Q: What does r²SCAN0 give for Ba3OS2 (space group No. 164) (P-3m1 chemical order, 33% hetero-pairs)?
A: The computed band gap is 3.99 eV.

Q: What does r2SCAN give for Ca2CdZnSe4 (space group Pmm2)?
A: The volume is 30.3 Å³ per atom.